GeS2 [P41212] by r2SCAN meta-GGA => highest phonon frequency at q = 0 for the cell used in the calculation 431.6 cm⁻¹
PtPbBiO6 [No. 149], ε_biax = +2.4% in the (0001) plane by DFT (PBEsol) => mean atomic volume 14.1 A^3/atom
Y2Ag2Se3S [No. 8], at p = 8 GPa by r²SCAN+D3(BJ) => average electronic part of the relative permittivity 7.912, static refractive index n(0) averaged over directions 2.813
Hf3SeS2 [No. 63] by HSE06 hybrid DFT => calculated band gap 0.00 eV
KGdTe2 [R-3m], +1.6% uniaxial strain along [0001], other dimensions held by PET-OMat-S (machine-learned potential) => energy relative to the unstrained structure 1.086 meV per atom, uniaxial stress (+ tensile, − compressive) 0.570 GPa
InAl7N5AsP2 [Pm], +1% uniaxial strain along [010] by r²SCAN+D3(BJ)+SOC => energy relative to the unstrained structure 0.656 meV per atom, uniaxial stress (+ tensile, − compressive) 1.669 GPa
ScSbO4 [Cmmm] by WC => calculated band gap 1.66 eV
ZnIn2Se4 (zinc indium selenide) [No. 160] by SevenNet-l3i5+D3(BJ) (machine-learned potential) => E_form -0.51 eV atom⁻¹
ZrPd2O6 [No. 162], uniaxial [1-100] strain of +1%, laterally clamped by DFT (PBEsol) (remark: doubtful) => average electronic part of the relative permittivity 10.26, static refractive index n(0) averaged over directions 3.203
BaCoO2 [No. 63] by r²SCAN+rVV10 => E_form -2.02 eV atom⁻¹
Zn2Ge [No. 225], using the Zn2Si cell parameters by HSE06 hybrid DFT => density of states within about 0.2 eV of the Fermi energy 0.148 states/eV per atom
GeSi11C2 [No. 160], uniaxial strain ∥ [0001]: -1.6% by DFT (PBEsol) => lowest optical phonon frequency at Γ (imaginary shown as negative) 55.78 cm⁻¹